DFT results

Calculations on MnNp3N6 (Cmc21) with r2SCAN yield a Mn magnetic moment of 1.68 μ_B.
With r2SCAN, we obtain for La2Rh3Ga5 (Ibam) a shortest Rh–Ga bond length of 2.51 Å and a shortest La–Ga bond length of 3.15 Å.